DFT results

When a Ni atom (bonded to 4 C, and to Si and 2 Ni of the surface) of intact adsorbed Ni(CO)4 on pristine NiSi(010) in the Pnma setting with b as the smallest lattice parameter (coverage 0.89 × 10¹⁴ cm⁻²) is calculated with r2SCAN+rVV10 (remark: the thin slab distorts; the surface is metastable, as it has a lower form; partly dissociated, with a bond stretched by over 18%; at best metastable, as a reacted form is lower), the shortest Ni–C bond length is 1.77 Å, the longest Ni–C bond length is 2.13 Å, the adsorbate–substrate bond distance d(Ni–Si) is 2.43 Å, the shortest bond length Ni-Ni (to the surface) is 2.44 Å, the longest bond length Ni-Ni (to the surface) is 2.52 Å and the height h above the top non-H atom of the adsorbate-free slab is 2.2 Å.